DFT (PBEsol) run on cubic ZrCo4Cu [F-43m, no. 216] finished: density of states within about 0.4 eV of the Fermi level = 1.225 states/eV per atom, spin polarisation near the Fermi level = -55.67 %, largest spin moment on one atom = 1.146 μB
MS-PBEl run on CrB-type ScSi [Cmcm], W substituting for Sc, 1 in 14 finished: density of states within about 0.4 eV of the Fermi level = 0.487 states/eV per atom
optB86b-vdW run on tetragonal TaPd [P4/nmm, no. 129] finished: density of states within about 0.4 eV of the Fermi level = 0.628 states/eV per atom
DFT (PBEsol) run on La2IrAu3Al4 [C222] finished: density of states within about 0.4 eV of the Fermi level = 0.586 states/eV per atom
SOGGA run on HfTiAg2 [P4mm], Nb substituting for Hf, 1 in 8 finished: density of states within about 0.4 eV of the Fermi level = 0.571 states/eV per atom
DFT (PBEsol) run on monoclinic BaMnGa2Ge [P2/m, no. 10] finished: density of states within about 0.4 eV of the Fermi level = 0.374 states/eV per atom
hybrid DFT (HSE06) run on Ag5Cu3 [Pmm2], Au substituting for Ag (next to 7 Ag and 6 Cu), 1 in 20 finished: density of states within about 0.4 eV of the Fermi level = 0.239 states/eV per atom
HISS run on tetragonal CaLa2InO [P4/mmm, no. 123], neutral antisite In on the La sublattice, simulation box of 30 atoms finished: density of states within about 0.4 eV of the Fermi level = 0.391 states/eV per atom
N12 run on orthorhombic Pt2Al [Pnma, no. 62], substitutional Zn impurity at the Al site, 1 out of 8 finished: density of states within about 0.4 eV of the Fermi level = 0.366 states/eV per atom
DFT (PBEsol) run on WCr2PtN [P4/mmm], neutral C interstitial, 40-atom cell (remark: doubtful: the cells may be in different spin or electronic states, so their differences needn't come from the stated change) finished: density of states within about 0.4 eV of the Fermi level = 0.904 states/eV per atom, largest spin moment on one atom = 1.072 μB
DFT (r2SCAN) run on Hf8C4N [R-3m], Si substituting for C (site 1 of 2), 1 in 8 finished: density of states within about 0.4 eV of the Fermi level = 0.355 states/eV per atom
HISS run on C54 TiSi2 [Fddd], V substituting for Ti, 1 in 12 finished: density of states within about 0.4 eV of the Fermi level = 0.254 states/eV per atom
DFT (LDA) run on rhombohedral Ba2Pd6SiP [R-3m, no. 166], neutral native P interstitial, simulation box of 30 atoms finished: density of states within about 0.4 eV of the Fermi level = 0.351 states/eV per atom
DFT (PBEsol) run on monoclinic Ca2GdO3 [C2/m, no. 12], substitutional Hf impurity at the Ca site, 1 out of 8 finished: density of states within about 0.4 eV of the Fermi level = 0.378 states/eV per atom, spin polarisation near the Fermi level = 0.08 %, net spin moment of the cell = 0.222 μB, largest spin moment on one atom = 6.854 μB
hybrid DFT (HSE06) run on tetragonal Co4PdSe8 [I-4m2, no. 119], neutral Se vacancy defect (4-fold site), simulation box of 26 atoms finished: density of states within about 0.4 eV of the Fermi level = 0.302 states/eV per atom
DFT (r2SCAN) run on hexagonal TaSe2 (tantalum diselenide) [P-6m2, no. 187], substitutional Pt impurity at the Ta site (site 3 of 3), with 25% platinum finished: density of states within about 0.4 eV of the Fermi level = 0.605 states/eV per atom
DFT (r2SCAN) run on orthorhombic RhPt2Zn [Cmmm, no. 65], neutral antisite Zn on the Pt sublattice, simulation box of 32 atoms finished: density of states within about 0.4 eV of the Fermi level = 0.695 states/eV per atom
SCAN+rVV10 run on orthorhombic AgGaTe2 (silver gallium telluride) [Pmn2_1, no. 31] finished: density of states within about 0.4 eV of the Fermi level = 0.114 states/eV per atom
DFT (LDA) run on FeCo8Ni3 [P-31m] finished: density of states within about 0.4 eV of the Fermi level = 1.270 states/eV per atom, spin polarisation near the Fermi level = -48.23 %, largest spin moment on one atom = 2.338 μB
vdW-DF-cx run on HfZr2TiN4 [P-6m2] finished: density of states within about 0.4 eV of the Fermi level = 0.297 states/eV per atom
DFT (r2SCAN) run on orthorhombic Sc2SbS [Pmmn, no. 59] finished: density of states within about 0.4 eV of the Fermi level = 0.462 states/eV per atom
hybrid DFT (HSE06) run on CsMnAs [P4/nmm], neutral Mn-on-As antisite, 24-atom cell (remark: doubtful: this method may have relaxed the cell to another structure than the given one) finished: density of states within about 0.4 eV of the Fermi level = 0.251 states/eV per atom
HSE12s run on tetragonal Ti3Pd5 [P4/mmm, no. 123] finished: density of states within about 0.4 eV of the Fermi level = 0.502 states/eV per atom
HISS run on monoclinic Sc6O5 [C2/m, no. 12], neutral Sc vacancy defect (site 1 of 2), simulation box of 33 atoms finished: density of states within about 0.4 eV of the Fermi level = 0.360 states/eV per atom